Simulation summary

Calculations on the (203̄) Dy4 Mg1 S7 surface (space group #12) with r2SCAN+rVV10 yield a γ_surf of 0.82 J m-2. With DFT (r2SCAN), we obtain for the (101) Ca2 Pd2 Sn1 surface (space group #15) a γ_surf of 0.83 J m-2. With DFT (r2SCAN), we obtain for the (12-34) surface of Sc3CuGa2 (space group P-3m1) (remark: perhaps lowered by a distortion) a γ_surf of 1.47 J m-2. With r2SCAN+rVV10, we obtain for the (021) Ag2 Se1 surface (space group #19) a γ_surf of 0.59 J m-2. With DFT (r2SCAN), we obtain for the (100) rock-salt YTe surface a γ_surf of 0.30 J m-2. Calculations on the (101̄) Al2 Ca3 P4 surface (space group #15) with DFT (r2SCAN) yield a γ_surf of 0.65 J m-2. With DFT (r2SCAN), we obtain for the (201) C5 Fe11 Mo6 surface (space group #12) a γ_surf of 2.51 J m-2. With r2SCAN+rVV10, we obtain for the (301) Bi1 Fe1 O1 surface (space group #13) (remark: perhaps lowered by a distortion) a γ_surf of 0.55 J m-2. With DFT (r2SCAN), we obtain for the (111̄) Mo1 N3 Na3 surface (space group #9) a γ_surf of 0.82 J m-2. Measurements on SiC (phase not stated) find a mean surface energy of 2.8 J/m² (ceramic). Calculations on the (112̄0) 8H-SiC surface with DFT (r2SCAN) yield a γ_surf of 3.12 J m-2. With DFT (r2SCAN), we obtain for the (114) surface of YNi2B2C (space group I4/mmm) (no spin) a γ_surf of 1.98 J m-2. Calculations on the (111̄) Ge1 Mo1 O4 surface (space group #12) with DFT (r2SCAN) yield a γ_surf of 1.22 J m-2. With r2SCAN+rVV10, we obtain for the (110) defect chalcopyrite HgIn₂Se₄ surface (remark: may be polar) a γ_surf of 0.59 J m-2. Calculations on the (110) Ge1 In1 Pt1 surface (space group #216) with r2SCAN+rVV10 yield a γ_surf of 1.16 J m-2. Calculations on the (131) Al1 Cu4 La1 surface (space group #65) with DFT (r2SCAN) yield a γ_surf of 1.33 J m-2. With DFT (r2SCAN), we obtain for the (211) F4 Pb1 Pd1 surface (space group #140) a γ_surf of 0.41 J m-2.